Calculated properties

C11H24Cl6Tl2Te2 in P-1 by r2SCAN+D3(BJ) -> E_f -0.3 eV/atom
CdHgZn2Te4 in Pm, -1.2% (001) biaxial strain by GLLB-SC -> conduction-band effective mass 0.07 m_0
FeIr2Ga3 in P4/mmm by DFT-r2SCAN -> elastic stiffness c33 375.5 GPa, elastic stiffness c44 104.8 GPa, Hill-averaged Poisson ratio 0.303, longitudinal wave speed cL in a polycrystal 5.219 km s⁻¹, transverse acoustic velocity vT in polycrystalline form 2.774 km s⁻¹, Debye temperature (elastic) 391.9 K
Ta7Mo in P4/mmm by DFT-PBEsol -> theoretical band gap Eg 0.0 eV